DFT results

When the reaction IMe → C5H7N2* + H* (by C-H scission; IMe = 1,3-dimethylimidazol-2-ylidene) on clean (0001) surface of ruthenium (supercell area of 1.01 nm²) is calculated with r2SCAN+rVV10, the C-H distance at the transition state (a bond that the reaction breaks) is 1.46 Å, the lower bound on the transition state's imaginary frequency is 998 cm-1 and the zero-point correction to the transition-state energy (relative to the separated reactants) is -0.15 eV.
We ran rev-vdW-DF2 on the reaction Pt(CH2CHCH2)2* → Pt(CH2CHCH2)(CH2CHCH)* + H* on Si-terminated PtSi(011) (axes b < a < c) (remark: the barrier may be too low, as DFT didn't follow the whole path) and found that its C-H distance in the transition state (breaking bond) is 1.72 Å, its magnitude of the transition state's imaginary frequency (rigid slab) is 309 cm-1, its net Bader charge on the adsorbate in the transition state is -1.43 e and its zero-point correction to the forward barrier is -0.15 eV.
When a C dangling bond (backed by three Si, a C adatom over a second-layer C) (charge +1; at the interface at the Si face (0001) of 4H-SiC; nearest its centre are C at 0.0 Å, C at 1.7 Å and Si at 1.9 Å) in a stack of polar-face SiO2/4H-SiC interface model 2 is calculated with PBEsol on HSE06 geometries (remark: atoms' shifts narrowly missed their lab check; one small model of the interface), the initial-state O 1s binding-energy shift caused by the defect (one atom 3.6 Å from the defect's centre) is 0.44 eV and the initial-state Si 2p binding-energy shift caused by the defect (mean over 2 atoms 3.6 Å from the defect's centre) is 0.54 eV.
We ran optB88-vdW//rev-vdW-DF2 on CH2(ads) → CH(ads) + H(ads) on Al-terminated Al3Ti(110) (remark: the same calculation in rev-vdW-DF2 missed its lab check) and found that its activation barrier from the adsorbed reactant is 0.65 eV.
When a sodium interstitial defect (Na(i)) in indium monoarsenide (each chemical potential set to the energy per atom of the pure element) is calculated with r2SCAN+rVV10 with HSE06 band edges (remark: a lower state may be missing; not checked against measurements), the formation energy with Fermi level in mid gap is -0.60 eV and the most stable charge with Fermi level in mid gap is 1 e.
When a vacancy of Si in Si2N2O (Cmc21) (charge +1, spin 1/2, about C1 symmetry, nucleus: Si with 1 O at 1.62 Å and 3 N at 1.72 to 1.73 Å, 4.3 Å from the atom with the most spin) is calculated with r2SCAN on HSE06 geometries (remark: the state is in doubt), the net spin on the atom (in its Voronoi cell) is 0.000 electrons.
When the reaction PHC(CH3)3* → PH* + H* + CH2C(CH3)2(g) (β-hydride elimination; the group's β H atom goes to a surface Si atom that is three or more bonds from its site) at the two atoms of one dimer (Si-PHC(CH3)3 and Si-H) on Si(001) 2×1 surface without co-adsorbates (surface supercell of 2.36 nm²) is calculated with RPBE//r2SCAN+rVV10 (remark: not checked against measurements; the surface rearranged as it relaxed), the reaction energy (to the separated products) is -0.08 eV, the reaction energy (to the adsorbed products, before desorption) is 0.10 eV and the desorption energy of the gaseous product is -0.18 eV.
We ran B3LYP-D4/C-PCM on the fourth transition state in the aqueous cleavage of the Si-Si bond of Si(SiH3)F2-SiH3 (a cluster model of silicon) by water (helped by ethylenediamine) (3 further explicit waters, etchant at 1 mol/L, associative path; at this point: H transfer) and found that its Si-Si distance (bond to the leaving group) is 4.426 Å and its magnitude of the imaginary frequency is 1162 cm-1.
We ran r2SCAN+rVV10 on rev-vdW-DF2 geometries on single Pt atom on freestanding 1H-TaS2 monolayer with an S divacancy formed by removing the top and bottom S atoms of one column (remark: this method missed its lab check; noisy, as this method makes the sheet falsely magnetic) and found that its binding energy (at its deepest site, against the free atom, positive if bound) is 7.37 eV, its energy relative to the free atom (at the transition state for passing through) is -6.35 eV, its energy relative to an adatom on the pristine sheet (at its deepest site) is -3.63 eV and its energy relative to an adatom on the pristine sheet (at the transition state for passing through) is -2.61 eV.
We ran optB88-vdW//rev-vdW-DF2 on the splitting of adsorbed CH3C(CH3)NH into adsorbed CH3C(CH3)N and one hydrogen adatom on the nitrogen-terminated (10-11) plane of epsilon-phase TaN (remark: not checked against measurements) and found that its reaction energy (each species adsorbed separately) is -0.46 eV.
We ran optB86b-vdW on an antiparallel PtS2/HfS2 heterobilayer with AbC BaC stacking (PtS2 on top) (site letters run upward, cations lowercase and anions uppercase, layers constrained to equal in-plane lattice constants) (remark: not checked against measurements) and found that its electrostatic potential step (vacuum above minus below) is -189.3 mV, its interlayer shear mode of rigid layers is 14.2 cm-1 and its interlayer breathing mode of rigid layers is 29.1 cm-1.
We ran DFT-r2SCAN on InGaZnO4 (space group R3m) with 6.25% Zr substitution on the Ga sublattice (7.7×10²⁰ cm⁻³) (gallium and zinc occupying different crystal layers, neutral dopant superlattice, r2SCAN cell parameters of the undoped host, SOC excluded) (remark: not checked against measurements) and found that its Fermi level above the conduction band edge (undoped host with as many electrons in jellium) is 1.003 eV.